{"compound": "Mg2CdSc6In3", "space_group": "C2/m", "method": "r2SCAN", "remark": "doubtful: the cell and its end members may not have kept one structure", "energy of mixing ΔE_mix (reference states: MgSc2In and CdSc2In, both in space group P4/mmm) [meV per atom]": 5.466}